With optB88-vdW, we obtain for a cadmium substitutional on zinc in kesterite Cu2ZnGeTe4 (1 out of 4) (remark: doubtful: it includes the strain energy of another functional's geometry) a substitution energy of 0.19 eV.

With DFT-r2SCAN, we obtain for a nickel substitutional on iron in hexagonal Sr2FeGa3 (P63/mmc) (1 out of 6) (remark: not the ground state; doubtful) a substitution energy of -0.70 eV.

Calculations on a lead substitutional on germanium in hexagonal LaRh6Ge3As (P-6m2) (1 out of 9) with rev-vdW-DF2 (remark: doubtful: it includes the strain energy of another functional's geometry) yield a substitution energy of 2.02 eV.

Calculations on a lithium substitutional on gold in rhombohedral La6Ir2CoAu (R3) (1 out of 4) with BEEF-vdW yield a substitution energy of 1.75 eV.

With MS0, we obtain for Se substituting for Sb (site 4 of 6) in In5Al3Sb8 (Amm2) (1 in 16) a substitution energy of -0.07 eV.

With DFT (LDA), we obtain for a carbon substitutional on boron in rhombohedral Sr2Pt6BSb (R-3m) (1 out of 4) (remark: doubtful: it includes the strain energy of another functional's geometry) a substitution energy of 1.83 eV.

Calculations on a nitrogen substitutional on oxygen (2-fold site) in monoclinic WInO4 (P21/c) (1 out of 16) with DFT-PBEsol yield a substitution energy of 2.45 eV.

Calculations on an aluminum substitutional on silicon (4-fold site) in tetragonal Ca2Ir4ZnSi3 (P-4m2) (1 out of 9) with PET-OMAD-S (machine-learned potential) yield a substitution energy of 0.22 eV.

With optB86b-vdW, we obtain for a mercury substitutional on aluminum (site 2 of 2) in rhombohedral Sc2GaAl2N5 (R3m) (1 out of 8) (remark: doubtful: it includes the strain energy of another functional's geometry) a substitution energy of 7.74 eV.

Calculations on Al substituting for Si in Hf4SiN2 (Cmcm) (1 in 4) with r2SCAN+SOC (remark: doubtful: it includes the strain energy of another functional's geometry) yield a substitution energy of 1.04 eV.

Calculations on Si substituting for Al (next to 6 Al, 3 Mo and 3 Nb) in NbMo3Al2C2 (P3m1) (1 in 8) with DFT-r2SCAN yield a substitution energy of 0.42 eV.

Calculations on a rhodium substitutional on gallium (site 2 of 2) in α′-Ga2S3 (Cc) (1 out of 12) with r2SCAN+D3(BJ)-ATM yield a substitution energy of 2.86 eV.

With r2SCAN+SOC, we obtain for a lead substitutional on gallium (12-fold site) in hexagonal LaCu4Ga6 (P-6m2) (1 out of 18) (remark: doubtful: it includes the strain energy of another functional's geometry) a substitution energy of 1.32 eV.

With DFT-HSE06, we obtain for a silver substitutional on magnesium in tetragonal Mg2Rh5ZnB2 (P4/mbm) (1 out of 8) a substitution energy of 2.09 eV.

With DFT-r2SCAN, we obtain for a tellurium substitutional on phosphorus in monoclinic ZnGePAs (Cc) (1 out of 8) (remark: doubtful) a substitution energy of 1.21 eV.

Calculations on Ga substituting for Sn in Mg2SnSiP4 (I-4) (1 in 8) with MACE-MPA-0 (machine-learned potential) yield a substitution energy of -0.45 eV.